First-principles data

DFT (r2SCAN) gives a Ga atom (bonded to 4 O; 2.73 Å from the defect) at an O vacancy holding one H (charge -1; as H on metal; the missing O was bonded to 3 Ga; nearest metals Ga at 1.7 Å, Ga at 2.0 Å, Ga at 2.2 Å, Ga at 3.0 Å and Zn at 3.3 Å) in a-InGaZnO4 obtained at a quenching rate of 3 K ps⁻¹ (remark: not checked against measurements; a learned potential made the glass; metals trap two of the electrons, and in HSE06 such forms are almost never as stable as charge +1; without the cell's charged background, about 0.2 eV higher per unit of positive charge; with the core hole its sign may differ) an initial-state Ga 1s binding-energy shift (relative to its element's mean in the defect-free film) of -0.23 eV and an initial-state Ga 1s binding-energy shift (relative to the same atom without the defect) of -0.19 eV.
DFT (r2SCAN) predicts that a Ga atom (bonded to 4 O; 2.47 Å from the defect) at interstitial H (charge +1; as a hydroxyl; nearest metals Ga at 2.4 Å, Ga at 2.5 Å, In at 2.5 Å, Ga at 2.7 Å and Ga at 3.3 Å) in amorphous In-Ga-O with In:Ga = 1:5 (remark: not checked against measurements; a learned potential made the glass; without the cell's charged background, about 0.2 eV higher per unit of positive charge; with the core hole its sign may differ) has an initial-state Ga 1s binding-energy shift (relative to its element's mean in the defect-free film) of -0.14 eV and an initial-state Ga 1s binding-energy shift (relative to the same atom without the defect) of 0.18 eV.
DFT (r2SCAN) predicts that a Ga atom (bonded to 4 O; to 5 O without the defect; 1.93 Å from the defect) at an O vacancy (charge +2; the missing O was bonded to 3 Ga; nearest metals Ga at 1.9 Å, Ga at 2.2 Å, Ga at 2.6 Å, In at 2.8 Å and Ga at 3.1 Å) in amorphous In-Ga-O with In:Ga = 1:2 (remark: not checked against measurements; a learned potential made the glass; includes a lasting rearrangement of the glass; without the cell's charged background, about 0.2 eV higher per unit of positive charge; with the core hole its sign may differ) has an initial-state Ga 1s binding-energy shift (relative to its element's mean in the defect-free film) of 0.20 eV and an initial-state Ga 1s binding-energy shift (relative to the same atom without the defect) of 0.09 eV.
DFT (r2SCAN) gives a Ga atom (bonded to 4 O; 3.09 Å from the defect) at interstitial H (charge +1; as a hydroxyl; nearest metals Zn at 2.3 Å, Ga at 2.4 Å, Ga at 2.9 Å, Zn at 3.0 Å and Ga at 3.1 Å) in amorphous Ga-Zn-O with Ga:Zn = 2:1 (remark: not checked against measurements; a learned potential made the glass; includes a lasting rearrangement of the glass; without the cell's charged background, about 0.2 eV higher per unit of positive charge; with the core hole its sign may differ) an initial-state Ga 1s binding-energy shift (relative to its element's mean in the defect-free film) of 0.54 eV and an initial-state Ga 1s binding-energy shift (relative to the same atom without the defect) of 0.05 eV.
DFT (r2SCAN) predicts that a Ga atom (bonded to 4 O; 3.30 Å from the defect) at interstitial H (charge -1; as H on metal; nearest metals Ga at 1.6 Å, Ga at 2.3 Å, Ga at 2.8 Å, Ga at 2.9 Å and Zn at 3.0 Å) in amorphous Ga-Zn-O with Ga:Zn = 5:1 (remark: not checked against measurements; a learned potential made the glass; usually not the lowest form at this charge; without the cell's charged background, about 0.2 eV higher per unit of positive charge; with the core hole its sign may differ) has an initial-state Ga 1s binding-energy shift (relative to its element's mean in the defect-free film) of 0.01 eV and an initial-state Ga 1s binding-energy shift (relative to the same atom without the defect) of -0.21 eV.